crystal & case & method & remark & local magnetic moment on the Zr atom from Hirshfeld partitioning [μB] & net spin magnetization [μB] \\
\hline
one Zr atom on substrate-free graphene with a complex of one C vacancy and 3 N substitutionals on its rim sites & at its deepest site & r2SCAN+rVV10 & the spin state depends on the k-mesh & 0.52 & 0.0 \\